TiSe2 (P-3m1), on the lattice of HfSe2
functional: rev-vdW-DF2
mean nearest-neighbour (NN) spacing: 2.609 Å
average nearest-neighbor distance at the 6-coordinate Ti site: 2.609 Å

Ge1 O4 Ti1 (R$\bar{3}$m, No. 166), fixed SnGeO$_{4}$ cell
functional: r²SCAN
mean nearest-neighbour (NN) spacing: 1.796 Å
average nearest-neighbor distance at the 4-coordinate Ti site: 1.853 Å

Hf1 O4 Sn1 (P2$_{1}$/m, No. 11), fixed HfTiO$_{4}$ cell
functional: GGA-PBEsol
mean nearest-neighbour (NN) spacing: 2.034 Å
average nearest-neighbor distance at the 5-coordinate Sn site: 2.055 Å

O5 Ru1 W1 (Amm2, No. 38), +3.38% shear, axes [010] and [001]
functional: GGA-PBEsol
mean nearest-neighbour (NN) spacing: 1.878 Å
minimum first-shell distance around Ru: 1.869 Å
first-shell Ru bond distance (max.): 2.102 Å

akimotoite (magnesium metasilicate) (R$\bar{3}$, No. 148), +2% [0001] uniaxial strain, lateral dimensions fixed
functional: GGA-PBEsol
mean nearest-neighbour (NN) spacing: 1.825 Å
minimum first-shell distance around Si: 1.779 Å
first-shell Si bond distance (max.): 1.833 Å

N8 Si3 Zr3 (R3, No. 146), +1% [0001] uniaxial strain, lateral dimensions fixed
functional: GGA-PBE
mean nearest-neighbour (NN) spacing: 1.818 Å
minimum first-shell distance around Si: 1.716 Å
first-shell Si bond distance (max.): 1.834 Å

Li$_{3}$FeN$_{2}$ (lithium nitridoferrate(III)) (Ibam, No. 72), +1% [010] uniaxial strain, lateral dimensions fixed
functional: GGA-PBEsol
mean nearest-neighbour (NN) spacing: 1.979 Å
minimum first-shell distance around N: 1.891 Å
first-shell N bond distance (max.): 2.151 Å

HfTiGe2Si2 (C2), +1.6% uniaxial strain along [001], other dimensions held
functional: r²SCAN
mean nearest-neighbour (NN) spacing: 2.647 Å
minimum first-shell distance around Ti: 2.662 Å
first-shell Ti bond distance (max.): 3.370 Å

ZnSnO$_{3}$ (zinc tin trioxide) (C2/m, No. 12), +2.25% shear, axes [100] and [010]
functional: GGA-PBE
mean nearest-neighbour (NN) spacing: 1.988 Å
minimum first-shell distance around Sn: 2.003 Å
first-shell Sn bond distance (max.): 2.233 Å

ZrPtS4 (P2/m), on the lattice of TiPtS4
functional: PBE+D3(BJ)
mean nearest-neighbour (NN) spacing: 2.432 Å
average nearest-neighbor distance at the 6-coordinate Zr site: 2.526 Å

alpha-trisilicon tetranitride, (0001) plane strained biaxially by +1%, remaining dimensions unchanged
functional: GGA-PBEsol
mean nearest-neighbour (NN) spacing: 1.742 Å
minimum first-shell distance around Si: 1.735 Å
first-shell Si bond distance (max.): 1.762 Å

ZrSiO$_{4}$ (zirconium orthosilicate) (Cmmm, No. 65), fixed GeSiO$_{4}$ cell
functional: GGA-PBE
mean nearest-neighbour (NN) spacing: 1.760 Å
average nearest-neighbor distance at the 6-coordinate Zr site: 1.980 Å

S1 Se1 Sn1, atomically thin sheet, uniaxial strain ε$_{xx}$ = +1.2%, x ∥ shortest lattice vector
functional: r²SCAN
mean nearest-neighbour (NN) spacing: 2.623 Å
out-of-plane distance between the outermost atoms: 3.025 Å
minimum first-shell distance around S: 2.592 Å
first-shell S bond distance (max.): 2.616 Å
in-plane transverse strain: -0.312 %

ordered In$_{0.8}$Al$_{0.2}$P (R3m, No. 160), fixed In$_{4}$AlAs$_{5}$ cell
functional: GGA-PBEsol
mean nearest-neighbour (NN) spacing: 2.573 Å
average nearest-neighbor distance at the 4-coordinate P site: 2.602 Å

Au1 Cu1 Sn2 (P$\bar{3}$m1, No. 164), (0001) plane strained biaxially by +1.6%, remaining dimensions unchanged
functional: GGA-PBE
mean nearest-neighbour (NN) spacing: 2.739 Å
minimum first-shell distance around Cu: 2.668 Å
first-shell Cu bond distance (max.): 2.810 Å

YB6 (Pm-3m), on the lattice of LaB6
functional: GGA-PBEsol
mean nearest-neighbour (NN) spacing: 1.845 Å
average nearest-neighbor distance at the 24-coordinate Y site: 3.035 Å

TiSi3C4 (P3m1), -4.5% uniaxial strain along [11-20], other dimensions held
functional: LDA
mean nearest-neighbour (NN) spacing: 1.859 Å
minimum first-shell distance around C: 1.842 Å
first-shell C bond distance (max.): 2.042 Å

Ge2 N4 Sn1 (R3m, No. 160), +3.6% shear, axes [1$\bar{1}$00] and [11$\bar{2}$0]
functional: GGA-PBEsol
mean nearest-neighbour (NN) spacing: 1.974 Å
minimum first-shell distance around N: 1.903 Å
first-shell N bond distance (max.): 2.143 Å

Bi2 Mn1 Sr1 (I$\bar{4}$m2, No. 119), +2.25% [110] uniaxial strain, lateral dimensions fixed
functional: GGA-PBEsol
mean nearest-neighbour (NN) spacing: 3.053 Å
minimum first-shell distance around Mn: 2.792 Å
first-shell Mn bond distance (max.): 2.792 Å

O6 Si2 Ti1 (C2, No. 5), (001) plane strained biaxially by +1.5%, remaining dimensions unchanged
functional: GGA-PBE
mean nearest-neighbour (NN) spacing: 1.654 Å
minimum first-shell distance around Ti: 1.816 Å
first-shell Ti bond distance (max.): 1.819 Å

Co5 Ni1 Ru1 (Cm, No. 8), +2.4% [010] uniaxial strain, lateral dimensions fixed
functional: GGA-PBE
mean nearest-neighbour (NN) spacing: 2.502 Å
minimum first-shell distance around Ni: 2.497 Å
first-shell Ni bond distance (max.): 2.589 Å

α-beryllium sulphate, -3% [110] uniaxial strain, lateral dimensions fixed
functional: GGA-PBEsol
mean nearest-neighbour (NN) spacing: 1.499 Å
minimum first-shell distance around O: 1.476 Å
first-shell O bond distance (max.): 1.620 Å

KRbMn2F6 (Fm-3m), +2.25% biaxial strain in the (001) plane, other dimensions held
functional: GGA-PBE
mean nearest-neighbour (NN) spacing: 2.341 Å
minimum first-shell distance around F: 2.137 Å
first-shell F bond distance (max.): 2.186 Å

Hf1 O6 Sc2 Sr1 (Imm2, No. 44), (001) plane strained biaxially by +1.5%, remaining dimensions unchanged
functional: GGA-PBEsol
mean nearest-neighbour (NN) spacing: 2.071 Å
minimum first-shell distance around Hf: 2.005 Å
first-shell Hf bond distance (max.): 2.091 Å